Calculated properties

a-Si2N2O slab carrying 1.7 NH2, 3.4 OH and 3.4 NH per nm² of surface, etch step (*N)(*O)2Si(OH) + H2O(g) → (*N)(*O)Si(OH)2 + *OH (H2O breaking the Si-O back bond), at the silicon atom originally bound to oxygen at 1.62, 1.63 and 1.63 Å and to nitrogen at 1.71 Å, with the 1.63 Å bond being cleaved, 1.18 nm² slab model by rev-vdW-DF2//r²SCAN+rVV10 (remark: r2SCAN+rVV10 missed its lab check on barriers; a higher saddle may lie on the way; its edge-sharing tetrahedra may be unusually reactive; one patch of a glass that a learned potential made; one site of one small amorphous model; the surface is metastable, as it has a lower form) -> barrier height ΔE‡ above the adsorbed pre-reaction complex 1.64 eV, ETS (relative to separated reactants) 0.70 eV, reverse barrier 0.33 eV
gaseous RhOBr2, name: dibromooxorhodium by G0W0@ωB97X-D3(BJ)//ωB97X-D3(BJ) (remark: not checked against measurements) -> binding energy of the occupied level numbered 1 from the HOMO, degenerate sets counted once 10.0 eV, binding energy of the occupied level numbered 2 from the HOMO, degenerate sets counted once 10.2 eV, binding energy of the occupied level numbered 3 from the HOMO, degenerate sets counted once 10.3 eV, binding energy of the occupied level numbered 4 from the HOMO, degenerate sets counted once 10.5 eV, binding energy of the occupied level numbered 5 from the HOMO, degenerate sets counted once 10.7 eV, binding energy of the occupied level numbered 6 from the HOMO, degenerate sets counted once 11.0 eV
near-interface oxygen vacancy in a-La2O3/a-SiO2, 0.3 Å into the amorphous SiO2 from interface 1, total charge 0, reaction: the O vacancy + H2 → 2 H on its cations by r²SCAN+rVV10 (remark: one path at one site in one model; the H2 is bound to the site; the start is hardly a minimum; not checked against measurements) -> forward activation energy 0.03 eV, reaction energy (negative = exothermic) -0.88 eV
amorphous In-Zn oxide (In:Zn = 5:1), O atom (bonded to 4 In; 2.78 Å from the defect) at an O vacancy (charge 0; the missing O was bonded to 3 In; nearest metals In at 1.6 Å, In at 1.9 Å, In at 2.1 Å, In at 3.6 Å and In at 3.6 Å) by r²SCAN (remark: such values missed their lab check; a learned potential made the glass; the sign means little, as η is near 1) -> ¹⁷O quadrupolar coupling constant C_Q -2.40 MHz, quadrupolar asymmetry parameter ηQ 0.96
α-cristobalite SiO2(101) with 4.9 single silanols per nm², band of the Si-O stretch of OH bonded to Si (mixed with the bend of OH bonded to Si; motion of the slab's own bonds; one mode per cell) at the reacting site before the step Hf-O-H* + Ti(OMe)4 → Hf-O-Ti(OMe)3* + MeOH (earlier: HfCl4 binds at O-H and loses Cl as HCl, then H2O replaces the grafted group's Cl with OH, releasing HCl (three times)), 1.6 nm² cell by r²SCAN+rVV10 (remark: not checked against measurements) -> IR band intensity per simulation cell (electric field along the surface normal) 60 km/mol
tetragonal TiSrO3 [I4/mcm, no. 140], ruthenium replacing titanium (Ru_{Ti}), charge +1, spin 3/2, about C1 symmetry, nucleus: O with 1 Ru at 1.94 Å, 1 Ti at 2.01 Å and 2 Sr at 2.67 to 2.74 Å, 1.94 Å from the atom with the most spin by HSE (remark: some of the distortion may be the host's own) -> atomic p spin population ρp (PAW sphere) 0.091 electrons
wurtzite BeO [P63mc], F on O's site next to interstitial H, charge 0, Cs symmetry, local vibrational mode: the 2nd highest of 3, a bend or wag of H across its bonds to Be and Be by PBEsol at r²SCAN's lattice -> harm. freq. 1328 cm-1
thermal ALD of TiSi2 on Si/Ti-terminated C54-TiSi2(131) (axes a < b < c) from Ti(C6H6)2, then SiCl4, then H2, doses: 10 Pa for 2 s then 100 Pa for 10 s then 100 Pa for 10 s, with 5 s purges by a mean-field microkinetic model on optB88-vdW//rev-vdW-DF2 (worse than guessing on published processes) (remark: this model missed its lab check; the model has no sink for the precursor's carbon, so any that stays limits growth; no growth of TiSi2, with solid SiC favoured; that may be false, as this functional puts deposition too far uphill) -> net growth per cycle of silicon at a deposition temperature of 200 °C 0.0082 atoms/nm², net growth per cycle of titanium at a deposition temperature of 200 °C 0.013 atoms/nm²
one added water molecule (whole or as two hydroxyls) in amorphous In-Ga-Zn oxide (In:Ga:Zn = 1:4:1) by HISS (remark: a learned potential made the glass; not checked against measurements, and a related check on crystals missed) -> site-to-site standard deviation beside voids of the dissociated-minus-intact energy (two hydroxyls minus whole molecule) 0.43 eV
polar Pca2₁ Hf0.5Zr0.5O2 with cation-site fractions of 12.5% Sc and 6.25% W, stress-free, one Hf13Zr13Sc4W2O64 SQS, most favourable unconstrained ferroelectric reversal path identified in a cell of 32 f.u. by HSE06 on r²SCAN+rVV10 geometries -> calculated energy band gap (at the transition state) 4.25 eV
a 3-atom Sb cluster on TiN(111), with a full layer of O in the places of the next N, lowest flat-lying form by r²SCAN+rVV10 (remark: an idealized termination) -> min. d(Sb–Sb), intracluster 2.72 Å, distance to the nearest surface O atom 2.36 Å, sum of the Bader charges of the cluster atoms 0.84 e, net Hirshfeld spin moment of the cluster 0.0 μ_B, E_adh (vs. isolated cluster at its as-adsorbed geometry, positive if bound) 1.51 eV
gaseous InMe3(SMe2), name: (dimethyl sulfide)trimethylindium by binary-encounter-Bethe (BEB) theory on G0W0 levels//ωB97X-D3(BJ) (remark: this method missed its lab check) -> maximum total electron-impact ionization cross section 25.3 Å²
monoclinic ZrO2 [P2_1/c, no. 14], niobium replacing zirconium adjacent to scandium replacing zirconium (Nb_{Zr}–Sc_{Zr}), charge +1, spin 1/2, about C1 symmetry, nucleus: Sc with 7 O at 2.12 to 2.31 Å, part of the defect, 2.2 Å from the atom with the most spin by PBEsol on HSE06 geometries (remark: a lower, rearranged state exists) -> site spin magnetisation (Voronoi-cell integration) -0.007 electrons
oxygen vacancy with an added nitrogen atom near the interface of Al2SiO5 deposited on GaN(0001), 0.8 Å deep in a-Al2SiO5 on Ga-face GaN (0001), interface 1 by HSE (remark: one site in one model; not checked against measurements) -> energy required to remove the N atom to a free neutral atom at fixed defect charge +1 3.11 eV, energy required to remove the N atom to a free neutral atom at fixed defect charge 0 5.06 eV, energy cost of removing the bound N as a free atom with EF at the conduction band edge of GaN 6.12 eV
Al3Ru2 [I4/mmm, no. 139], manganese replacing aluminum (Mn_{Al}), energetically preferred site among the inequivalent ones by r²SCAN (remark: not checked against measurements) -> solution energy of Mn relative to bulk Mn and bulk Al 1.03 eV
α-Al2O3, technetium replacing aluminum (Tc_{Al}), charge +3, spin 1/2, about C1 symmetry, nucleus: Tc with 6 O at 1.76 to 1.97 Å, part of the defect and with the most spin by HSE (remark: not checked against measurements) -> eQV_zz/h for the technetium-99 nucleus -37.3 MHz, electric field gradient asymmetry parameter 0.23